Simulation summary

With ωB97X, we obtain for BaAgBiTe$_{3}$ in P2$_{1}$/m, #11 a calculated E$_{gap}$ of 5.51 eV.
Calculations on MoNi$_{5}$Al$_{4}$ in P4/mmm, #123 ((001) in-plane biaxial strain of +1.5%) with AM05 yield a calculated E$_{gap}$ of 0.00 eV.